Computed values

In2Li (P-3m1) was studied in r2SCAN meta-GGA (remark: doubtful), where its mean density of states in a window of roughly ±0.2 eV centred on EF equals 0.273 states/eV per atom.
Within PBE+D3(BJ), S6Ta2W (Cm) ((001) in-plane biaxial strain of +1%) is found to have a mean density of states in a window of roughly ±0.2 eV centred on EF of 0.534 states/eV per atom, an E_strain of 2.894 meV atom⁻¹ and a half-trace of the in-plane stress tensor (compression negative) of 2.651 GPa.
TiHfC2 (P3m1) was studied in r2SCAN+rVV10, where its mean density of states in a window of roughly ±0.2 eV centred on EF equals 0.086 states/eV per atom.
Within vdW-DF-cx, delta-hafnium(III) nitride is found to have a mean density of states in a window of roughly ±0.2 eV centred on EF of 0.298 states/eV per atom and a mean Fermi speed of 11.13 10⁵ m/s.
Within r2SCAN meta-GGA, AlGaSb2 (C2/m) ((001) in-plane biaxial strain of +2%) (remark: doubtful: the k-mesh, or the interpolation on it, may be too coarse) is found to have a mean density of states in a window of roughly ±0.2 eV centred on EF of 0.346 states/eV per atom and a mean Fermi speed of 9.714 10⁵ m/s.
Within DFT (PBEsol), CoPtSi (F-43m) is found to have a mean density of states in a window of roughly ±0.2 eV centred on EF of 0.507 states/eV per atom, a mean Fermi speed of 5.676 10⁵ m/s, a Hill shear modulus of 79.20 GPa, a polycrystalline Young's modulus (Hill) of 212.3 GPa, an isotropic Poisson ratio (VRH) of 0.340 and a longitudinal sound velocity vl (polycrystalline) of 5.316 km/s.
Within r2SCAN meta-GGA, HfMo3WZr (R3m) ((0001) in-plane biaxial strain of +3%) is found to have a mean density of states in a window of roughly ±0.2 eV centred on EF of 0.476 states/eV per atom.
BaO6PbRu2 (Imm2) was studied in r2SCAN meta-GGA, where its mean density of states in a window of roughly ±0.2 eV centred on EF equals 0.284 states/eV per atom, its spin polarisation near the Fermi level equals -84.59 % and its max. atomic spin moment ms equals 1.419 μB.
Within AM05, ZrNbC2 (P-6m2) is found to have a mean density of states in a window of roughly ±0.2 eV centred on EF of 0.724 states/eV per atom and a mean Fermi speed of 2.917 10⁵ m/s.
Within DFT-LDA, C15 Al2Sc ((001) in-plane biaxial strain of +3%) is found to have a mean density of states in a window of roughly ±0.2 eV centred on EF of 0.632 states/eV per atom, an E_strain of 20.58 meV atom⁻¹ and a half-trace of the in-plane stress tensor (compression negative) of 6.031 GPa.
O5RuW (I4mm) (6 GPa) was studied in DFT (PBE), where its mean density of states in a window of roughly ±0.2 eV centred on EF equals 0.555 states/eV per atom, its spin polarisation near the Fermi level equals -17.18 % and its max. atomic spin moment ms equals 0.514 μB.
CoGeLi2O4 (P2/m) was studied in WC, where its mean density of states in a window of roughly ±0.2 eV centred on EF equals 0.375 states/eV per atom, its spin polarisation near the Fermi level equals -99.27 % and its max. atomic spin moment ms equals 2.548 μB.